When the second transition state in the aqueous cleavage of the Ti-O bond of TiF3-OSi(OH)3 (a cluster model of a silicate of Ti) by H2O2 (keeping its O-O bond) (3 further explicit waters, etchant at 1 mol/L, a path on which the metal first binds the new group; at this point: H transfer) is calculated with ωB97M-V/SMD//B3LYP-D4, the Ti-O Wiberg bond order (bond to the leaving group) is 0.95, the intrinsic atomic orbital charge on the central Ti is 1.65 e and the intrinsic atomic orbital charge on the leaving O is -0.87 e.